[DD-PBE0 + transition-state theory with r2SCAN prefactors] hydrogen interstitial defect in amorphous In-W-Zn oxide of metal composition In:W:Zn = 3:1:2, number of atoms: 155, sample index: 1 (remark: a learned potential made the glass; the activation energy is too high, to judge by measurements on In-Ga-Zn oxides): lg(D / cm² s⁻¹) at 100 °C for q = +1 = -15.6, lg(D / cm² s⁻¹) at 200 °C for q = +1 = -12.7, lg(D / cm² s⁻¹) at 300 °C for q = +1 = -10.8, lg(D / cm² s⁻¹) at 400 °C for q = +1 = -9.6
[HSE06 (relaxed in HSE06) + transition-state theory with r2SCAN prefactors] interstitial H in amorphous In2O3 (in cells of 150 atoms), number of atoms: 150, sample index: 5 (remark: a learned potential made the glass; the activation energy is too high, to judge by measurements on In-Ga-Zn oxides): lg(D / cm² s⁻¹) at 100 °C for q = +1 = -16.6, lg(D / cm² s⁻¹) at 200 °C for q = +1 = -13.2, lg(D / cm² s⁻¹) at 300 °C for q = +1 = -11.0, lg(D / cm² s⁻¹) at 400 °C for q = +1 = -9.5
[HSE06 (relaxed in HSE06) + transition-state theory with r2SCAN prefactors] hydrogen interstitial (H_i) in low-density amorphous InGaZnO4, density 4.75 g/cc, number of atoms: 168, sample index: 2 (remark: a learned potential made the glass; the activation energy is too high, to judge by measurements): lg(D / cm² s⁻¹) at 100 °C for q = +1 = -23.3
[HSE06 (relaxed in HSE06) + transition-state theory with r2SCAN prefactors] hydrogen interstitial defect in amorphous In-Hf-Zn oxide of metal composition In:Hf:Zn = 3:1:2, average of all samples (remark: a learned potential made the glass; the activation energy is too high, to judge by measurements on In-Ga-Zn oxides): lg(D / cm² s⁻¹) at 100 °C for q = +1 = -18.6, lg(D / cm² s⁻¹) at 200 °C for q = +1 = -15.0, lg(D / cm² s⁻¹) at 300 °C for q = +1 = -12.7, lg(D / cm² s⁻¹) at 400 °C for q = +1 = -11.0